First-principles data

In2Ga2PSb2As in P1 was studied in revPBE (remark: doubtful: it includes the strain energy of another functional's geometry), where its enthalpy of mixing ΔH_mix from the C2 end members In₂Ga₂PAs₃ and In₂Ga₂PSb₃ equals 3.886 meV atom⁻¹.